Calculated properties

third transition state in the aqueous cleavage of the Si-Ge bond of SiH2(GeH3)-GeH3 (a cluster model of SiGe) by HF with acetic acid, 3 further explicit waters, etchant at 1 mol/L, its parts already together, associative path; at this point: H transfer by B3LYP-D4/C-PCM => silicon–germanium separation along the bond to the leaving group 3.618 Å, magnitude of the imaginary frequency ν‡ 691 1/cm
second intermediate in the aqueous cleavage of the Si-Ge bond of SiH(GeH3)(SiH3)-GeH3 (a cluster model of SiGe) by water, 3 further explicit waters, in pure water, associative path; at this point: with the bond broken and a new group on the center by B3LYP-D4/C-PCM => silicon–germanium separation along the bond to the leaving group 4.100 Å, new-bond length d(Si–O) 1.684 Å, new bond–leaving group bond angle 49 °
first transition state in the aqueous oxidation of the Si-Ge bond of Si(OSiH3)3-GeH3 (a cluster model of SiGe under its native oxide) by H2O2, 3 further explicit waters, etchant at 1 mol/L, multistep oxidation; at this point: Si-O forms and 4 H transfers by B3LYP-D4/C-PCM => silicon–germanium separation along the bond to the leaving group 2.406 Å, magnitude of the imaginary frequency ν‡ 354 1/cm, d(Si–O) of the forming bond 1.788 Å, angle of the bond being formed to the leaving-group bond 86 °
second transition state for Si–Ge bond breaking in SiGe wet etching by aqueous F⁻ (cluster model Si(GeH3)(OH)2-GeH3), 3 further explicit waters, etchant at 1 mol/L, associative path; at this point: Si-Ge breaks by B3LYP-D4/C-PCM => silicon–germanium separation along the bond to the leaving group 2.944 Å, magnitude of the imaginary frequency ν‡ 64 1/cm
second transition state in the aqueous oxidation of the Si-Ge bond of Si(GeH3)(OH)2-GeH3 (a cluster model of SiGe) by peracetic acid with HF, 3 further explicit waters, etchant at 1 mol/L, its parts already together, multistep oxidation; at this point: Ge-O forms, Si-Ge breaks and O-O breaks by B3LYP-D4/C-PCM => silicon–germanium separation along the bond to the leaving group 2.461 Å, magnitude of the imaginary frequency ν‡ 372 1/cm
first intermediate species in the mechanism by which OH⁻ splits the Si–Ge linkage of Si(OH)3–GeH3 (a molecular cluster model of SiGe) in water, 3 further explicit waters, etchant at 1 mol/L, associative path; at this point: adduct by B3LYP-D4/C-PCM => silicon–germanium separation along the bond to the leaving group 2.521 Å
intermediate in the aqueous cleavage of the Si-Ge bond of SiH2(OH)-Ge(GeH3)3 (a cluster model of SiGe) by water, 3 further explicit waters, in pure water, direct path with no adduct; at this point: with the bond broken and a new group on the center by B3LYP-D4/C-PCM => silicon–germanium separation along the bond to the leaving group 4.744 Å
the first intermediate in the aqueous oxidation of the Si-Ge bond of SiH2(OH)-Ge(GeH3)3 (a cluster model of SiGe) by H2O2, 3 further explicit waters, etchant at 1 mol/L, multistep oxidation; at this point: adduct by B3LYP-D4/C-PCM => silicon–germanium separation along the bond to the leaving group 2.446 Å
first intermediate in the aqueous cleavage of the Si-Ge bond of Si(OSiH3)(GeH3)2-GeH3 (a cluster model of SiGe under its native oxide) by HF2⁻, 3 further explicit waters, etchant at 1 mol/L, associative path; at this point: adduct by B3LYP-D4/C-PCM => silicon–germanium separation along the bond to the leaving group 2.400 Å, new-bond length d(Si–F) 1.975 Å, new bond–leaving group bond angle 85 °
second transition state in the aqueous oxidation of the Si-Ge bond of Si(OH)3-GeH3 (a cluster model of SiGe) by HO2⁻, 3 further explicit waters, etchant at 1 mol/L, multistep oxidation; at this point: Ge-O forms, Si-Ge breaks, O-O breaks and H transfer by B3LYP-D4/C-PCM => silicon–germanium separation along the bond to the leaving group 2.579 Å, magnitude of the imaginary frequency ν‡ 417 1/cm
the first intermediate in the aqueous cleavage of the Si-Ge bond of Si(OSiH3)2(GeH3)-GeH3 (a cluster model of SiGe under its native oxide) by OH⁻, 3 further explicit waters, etchant at 1 mol/L, associative path; at this point: adduct by B3LYP-D4/C-PCM => silicon–germanium separation along the bond to the leaving group 2.591 Å
TS1 (SiH(GeH3)(SiH3)-GeH3 + HF, Si–Ge cleavage, SiGe cluster model, aq.), 3 further explicit waters, etchant at 1 mol/L, associative path; at this point: Si-F forms and 2 H transfers by B3LYP-D4/C-PCM => silicon–germanium separation along the bond to the leaving group 2.539 Å, magnitude of the imaginary frequency ν‡ 386 1/cm, d(Si–F) of the forming bond 1.926 Å, angle of the bond being formed to the leaving-group bond 176 °
first intermediate in the aqueous cleavage of the Si-Ge bond of Si(OSiH3)3-GeH3 (a cluster model of SiGe under its native oxide) by water, 3 further explicit waters, in pure water, associative path; at this point: adduct by B3LYP-D4/C-PCM => silicon–germanium separation along the bond to the leaving group 2.391 Å
gaseous Si(GeH3)Cl3⁺, doublet, cation of: trichloro(germyl)silane by ωB97X-D3(BJ) => r(Si-Ge) 2.658 Å, distance from the silicon centre to a ligand chlorine atom 1.982 Å, Cl-Si-Cl bond angle (min.) 116 °, θ_max(Cl–Si–Cl) 117 °, angle between the Si–Cl and Si–Ge bonds 101 °
the first transition state in the aqueous cleavage of the Si-Ge bond of Si(GeH3)(OH)2-GeH3 (a cluster model of SiGe) by water (helped by H3PO4), 3 further explicit waters, etchant at 1 mol/L, associative path; at this point: Si-O forms by B3LYP-D4/C-PCM => silicon–germanium separation along the bond to the leaving group 2.469 Å, magnitude of the imaginary frequency ν‡ 50 1/cm, d(Si–O) of the forming bond 2.149 Å, angle of the bond being formed to the leaving-group bond 178 °
first intermediate species in the mechanism by which OH⁻ splits the Si–Ge linkage of Si(GeH3)2F–GeH3 (a molecular cluster model of SiGe) in water, 3 further explicit waters, etchant at 1 mol/L, associative path; at this point: adduct by B3LYP-D4/C-PCM => silicon–germanium separation along the bond to the leaving group 2.405 Å, new-bond length d(Si–O) 1.714 Å, new bond–leaving group bond angle 122 °
second transition state in the aqueous cleavage of the Si-Ge bond of Si(GeH3)(OH)2-GeH3 (a cluster model of SiGe) by F⁻ with NH4⁺, 3 further explicit waters, etchant at 1 mol/L, its parts already together, associative path; at this point: Si-Ge breaks by B3LYP-D4/C-PCM => silicon–germanium separation along the bond to the leaving group 2.981 Å, magnitude of the imaginary frequency ν‡ 84 1/cm
third transition state in the aqueous oxidation of the Si-Ge bond of SiH2(OH)-GeH3 (a cluster model of SiGe) by H2O2, 3 further explicit waters, etchant at 1 mol/L, multistep oxidation; at this point: Ge-O forms, Si-Ge breaks, O-O breaks and H transfer by B3LYP-D4/C-PCM => silicon–germanium separation along the bond to the leaving group 2.519 Å, magnitude of the imaginary frequency ν‡ 448 1/cm
the first intermediate in the aqueous oxidation of the Si-Ge bond of Si(OH)3-GeH3 (a cluster model of SiGe) by peracetic acid, 3 further explicit waters, etchant at 1 mol/L, multistep oxidation; at this point: adduct by B3LYP-D4/C-PCM => silicon–germanium separation along the bond to the leaving group 2.428 Å
first transition state in the aqueous cleavage of the Si-Ge bond of SiH2(GeH3)-GeH3 (a cluster model of SiGe) by HF with acetic acid, 3 further explicit waters, etchant at 1 mol/L, its parts already together, associative path; at this point: Si-F forms and 2 H transfers by B3LYP-D4/C-PCM => silicon–germanium separation along the bond to the leaving group 2.485 Å, magnitude of the imaginary frequency ν‡ 460 1/cm, d(Si–F) of the forming bond 2.022 Å, angle of the bond being formed to the leaving-group bond 178 °
second transition state in the aqueous oxidation of the Si-Ge bond of Si(OSiH3)3-GeH3 (a cluster model of SiGe under its native oxide) by H2O2, 3 further explicit waters, etchant at 1 mol/L, multistep oxidation; at this point: Ge-O forms, Si-Ge breaks, O-O breaks and 2 H transfers by B3LYP-D4/C-PCM => silicon–germanium separation along the bond to the leaving group 2.466 Å, magnitude of the imaginary frequency ν‡ 568 1/cm
first activated complex in the rupture of the Si-Ge bond of the SiGe model cluster SiHF2-GeH3 by H2O in aqueous medium, 3 further explicit waters, in pure water, associative path; at this point: Si-O forms and 2 H transfers by B3LYP-D4/C-PCM => silicon–germanium separation along the bond to the leaving group 2.405 Å, magnitude of the imaginary frequency ν‡ 514 1/cm, d(Si–O) of the forming bond 1.819 Å, angle of the bond being formed to the leaving-group bond 90 °
the intermediate in the aqueous cleavage of the Si-Ge bond of Si(OSiH3)2(GeH3)-GeH3 (a cluster model of SiGe under its native oxide) by water, 3 further explicit waters, in pure water, direct path with no adduct; at this point: with the bond broken and a new group on the center by B3LYP-D4/C-PCM => silicon–germanium separation along the bond to the leaving group 4.414 Å
first transition state in the aqueous cleavage of the Si-Ge bond of Si(OSiH3)3-GeH3 (a cluster model of SiGe under its native oxide) by HF2⁻, 3 further explicit waters, etchant at 1 mol/L, associative path; at this point: Si-F forms by B3LYP-D4/C-PCM => silicon–germanium separation along the bond to the leaving group 2.371 Å, magnitude of the imaginary frequency ν‡ 80 1/cm, d(Si–F) of the forming bond 2.251 Å, angle of the bond being formed to the leaving-group bond 77 °
first intermediate in the aqueous cleavage of the Si-Ge bond of Si(GeH3)(OH)2-GeH3 (a cluster model of SiGe) by HF with H3O⁺, 3 further explicit waters, etchant at 1 mol/L, its parts already together, associative path; at this point: adduct by B3LYP-D4/C-PCM => silicon–germanium separation along the bond to the leaving group 2.523 Å, new-bond length d(Si–F) 1.758 Å, new bond–leaving group bond angle 180 °
the intermediate in the aqueous oxidation of the Si-Ge bond of Si(GeH3)(OH)2-GeH3 (a cluster model of SiGe) by H2O2 with HCl, 3 further explicit waters, etchant at 1 mol/L, its parts already together, multistep oxidation; at this point: adduct by B3LYP-D4/C-PCM => silicon–germanium separation along the bond to the leaving group 2.408 Å
the second intermediate in the aqueous cleavage of the Si-Ge bond of Si(GeH3)(OH)2-GeH3 (a cluster model of SiGe) by HO2⁻ (keeping its O-O bond), 3 further explicit waters, etchant at 1 mol/L, associative path; at this point: with the bond broken and a new group on the center by B3LYP-D4/C-PCM => silicon–germanium separation along the bond to the leaving group 4.647 Å
first intermediate in the aqueous cleavage of the Si-Ge bond of Si(GeH3)(OH)2-GeH3 (a cluster model of SiGe) by water (helped by ethylenediamine), 3 further explicit waters, etchant at 1 mol/L, associative path; at this point: adduct by B3LYP-D4/C-PCM => silicon–germanium separation along the bond to the leaving group 2.577 Å
TS1 (SiH2(GeH3)-GeH3 + HF, Si–Ge cleavage, SiGe cluster model, aq.), 3 further explicit waters, etchant at 1 mol/L, associative path; at this point: Si-F forms and 2 H transfers by B3LYP-D4/C-PCM => silicon–germanium separation along the bond to the leaving group 2.515 Å, magnitude of the imaginary frequency ν‡ 432 1/cm, d(Si–F) of the forming bond 1.918 Å, angle of the bond being formed to the leaving-group bond 177 °
first TS in the Si-Ge bond-breaking reaction of HF2⁻(aq) with the SiGe model cluster SiH(GeH3)(SiH3)-GeH3, 3 further explicit waters, etchant at 1 mol/L, associative path; at this point: Si-F forms by B3LYP-D4/C-PCM => silicon–germanium separation along the bond to the leaving group 2.389 Å, magnitude of the imaginary frequency ν‡ 82 1/cm, d(Si–F) of the forming bond 2.085 Å, angle of the bond being formed to the leaving-group bond 88 °
3rd TS of Si-Ge scission in SiGe wet etching (etchant HF, water solvent, cluster model SiH2(OH)-GeH3), 3 further explicit waters, etchant at 1 mol/L, associative path; at this point: 2 H transfers by B3LYP-D4/C-PCM => silicon–germanium separation along the bond to the leaving group 4.145 Å, magnitude of the imaginary frequency ν‡ 1042 1/cm
first intermediate in the aqueous cleavage of the Si-Ge bond of Si(OSiH3)3-GeH3 (a cluster model of SiGe under its native oxide) by HF2⁻, 3 further explicit waters, etchant at 1 mol/L, associative path; at this point: adduct by B3LYP-D4/C-PCM => silicon–germanium separation along the bond to the leaving group 2.397 Å, new-bond length d(Si–F) 1.788 Å, new bond–leaving group bond angle 86 °